DFT-HSE06 gives CsRb2I3 [#164] a computed E_gap of 4.79 eV.
B1WC predicts that chalcopyrite LiInTe2 (+2.4% biaxial strain in the (110) plane) has a computed E_gap of 2.10 eV. Experiment gives unstrained LiInTe2 (chalcopyrite, I-42d) a band gap of 1.46 eV.